Computed values

monoclinic HfO2, (In_Hf + Y_Hf) complex / DFT-HSE06 (remark: the host may rearrange around In_Hf–Y_Hf(0)) / metastable ε(0/-) − Ev: 1.52 eV / metastable Ec − ε(0/-): 4.16 eV